Task: estimate the r2SCAN meta-GGA result for a Ga atom (bonded to 4 O at 1.79 to 1.87 Å) in amorphous InGaZnO4 of low density (5.24 g/cm³) (defect-free, quenched sample 2) (remark: such values missed their lab check; a learned potential made the glass).
Answer: nuclear quadrupole coupling constant C_Q of ⁷¹Ga -19.8 MHz and ηQ 0.89